First-principles data

At the r²SCAN+rVV10 level, (dimethylamino)trimethylsilane adsorbed on bare tetragonal W2N(001), of the β-Mo2N type (1.46 nm² cell) (remark: the slab has a lower form) shows a minimum N(molecule)–W(surface) distance of 2.36 angstrom, a largest Si-N bond stretch on adsorption of 5 % and a total Bader charge of the adsorbed molecule of -0.07 e.